Calculated properties

rigid-ion Morse (force field) run on Mg4SnSiO8 (space group C2/m) finished: average volume per atom = 10.9 Å3/atom